Simulation summary

## substitutional Ta on Cu sites at the (101)[010] symmetric tilt grain boundary of θ-phase CuAl<sub>2</sub>, one segregated atom for every 0.92 nm² of boundary
DFT (PBEsol) results
remark: not checked against measurements; a lower structure of the clean boundary exists; the solute relaxes over 1 Å off that site
lowest segregation energy, referenced to a substitutional site in bulk CuAl<sub>2</sub> (negative values favour segregation): -0.28 eV